First-principles data

Co<sub>4</sub>ZnGa<sub>3</sub> (R-3m), (10-10) face, film 3.5 angstroms in thickness by PET-OMat-S (machine-learned potential) → surface energy 1.7 J/m2
ZrAu (P4/mmm), (110) face, film 10.7 angstroms in thickness by SCAN+rVV10 → surface energy 1.7 J/m2